According to DFT (PBEsol), InGa3P3Sb in R3m has a volume of 23.4 Å³/atom.

At the MACE-MPA-0 (machine-learned potential) level, Ba2Sr2AsSbI2 in P2/m (with the lattice vectors of Ba2Sr2AsSbBr2) shows a lowest optical phonon at the zone centre (negative if imaginary) of 27.10 cm⁻¹.

At the DFT (r2SCAN) level, Au2SnSb in R-3m (under biaxial strain of -1.5% in the (11-20) plane) shows a lattice constant c of 18.91 Å, a density of 11.55 g/cm³, a mean distance to the nearest neighbour of 2.802 Å, a shortest distance from Sb to its first shell of neighbours of 2.811 Å, a longest distance from Sb to its first shell of neighbours of 2.854 Å and a strain normal to the (11-20) plane of 1.881 %.

At the BLYP level, LaGaGe in P6/mmm (remark: doubtful: it includes the strain energy of another functional's geometry) shows an energy of formation of -0.60 eV/atom.

According to DFT (PBEsol), Cs2ZnF4 in I4/mmm has an energy of formation of -2.61 eV/atom.

At the PET-MAD-S 1.6+D3(BJ) (machine-learned potential) level, rhombohedral alite (Ca3SiO5) (+1% uniaxial deformation along [0001], cell otherwise fixed) shows an energy relative to the unstrained cell of 0.741 meV/atom and a uniaxial stress, positive in tension of 1.720 GPa.

At the DFT (PBEsol) level, Cd2SrBr6 in P-62m (remark: doubtful: the cell is unstable against strain in DFT) shows an elastic constant C11 of -156.9 GPa, an elastic constant C12 of 242.6 GPa, an elastic constant C13 of 21.64 GPa, an elastic constant C33 of 38.05 GPa and an elastic constant C44 of 10.92 GPa.

According to DFT (r2SCAN), SiGe2S6 in Fdd2 (remark: doubtful: two programs disagree under PBEsol) has a volume of 27.5 Å³/atom.

According to DFT (r2SCAN), Al2In2BiAsSb2 in Fmm2 has a mean electron mass of 0.04 m_e.

According to r2SCAN+D3(BJ), In4Se3S in R3m (under biaxial strain of -1% in the (0001) plane) has a calculated band gap of 1.10 eV.

According to DFT (r2SCAN), Cd2ZnS2Te in Imm2 has a mean electron mass of 0.13 m_e.

At the DFT (LDA) level, CsRbK4Te2H2 in I4/mmm (-3% uniaxial strain parallel to [110]) shows an energy relative to the unstrained cell of 3.002 meV/atom and a uniaxial stress, positive in tension of -1.059 GPa.

At the hybrid DFT (HSE06) level, La2Al2S in R-3m shows a calculated band gap of 0.00 eV.

At the DFT (LDA) level, CrNi2Ag in P4/mmm (pressurized to 10 GPa) shows a volume of 11.3 Å³/atom.

According to B1WC, Au2BrI in P42cm has a calculated band gap of 2.28 eV.

According to hybrid DFT (HSE06), scheelite-type LuVO4 in I4_1/a (pressurized to 5 GPa) has a lowest optical phonon at the zone centre (negative if imaginary) of 117.2 cm⁻¹.

At the DFT (r2SCAN) level, MgCd in P4/mmm (on the lattice of PdCd) shows a mean distance to the nearest neighbour of 2.823 Å and a mean distance from the Mg site to its 12 nearest neighbours of 2.894 Å.

At the DFT (PBEsol) level, MgGa2 in P6/mmm shows a bulk modulus of 56 GPa.

At the PBE0 level, Al3B2As5 in Imm2 (under biaxial strain of +3% in the (100) plane) shows a calculated band gap of 1.86 eV.

At the DFT (r2SCAN) level, Hf2Zn2Sn in Cmmm shows a phonon-limited resistivity at 300 K of 33.0 μΩ cm.

According to optB88-vdW, Hf2SnSe4Te2 in C2/m has a volume of 28.9 Å³/atom.

At the DFT (r2SCAN) level, TiTa2C2 in Immm shows an energy of formation of -0.77 eV/atom.

At the mTASK level, Sc2In2GaN5 in R3m (remark: doubtful) shows a mean electron mass of 0.22 m_e.

At the DFT (r2SCAN) level, FrNa2AsS4 in I-42m (under biaxial strain of +2.25% in the (100) plane) shows a lattice constant c of 9.115 Å, a density of 3.265 g/cm³, a mean distance to the nearest neighbour of 2.517 Å, a shortest distance from Na to its first shell of neighbours of 2.832 Å, a longest distance from Na to its first shell of neighbours of 2.917 Å and a strain normal to the (100) plane of -1.675 %.